tetragonal LaSb (space group P4/mmm) by PBEsol+SOC => DOS within ~0.2 eV of E<sub>F</sub> 0.836 states/eV per atom
orthorhombic SeO<sub>2</sub> (space group Pmc2<sub>1</sub>), +1% biaxial strain parallel to (010) by GAM => effective mass of electrons 1.28 m0